Simulation summary

Q: What does r2SCAN+rVV10 give for a free-standing (001) film of 6 cation layers cut from monoclinic (P21/c) ZrO2 (with 1 HCl taken up on each face per 27 Å² cell) (remark: not checked against measurements; sensitive to the arrangement of H)?
A: The ⟨dM–O⟩ for μ_4-O at the higher-E_vac surface is 2.21 Å, the Bader charge averaged over O atoms bound to 4 cations on the face of higher vacuum level is -1.36 e, the average bond length of OH bonded to 2 cations on the surface with the higher vacuum level is 2.15 Å and the mean q_Bader of OH bound to 2 cations (face with higher E_vac) is -0.68 e.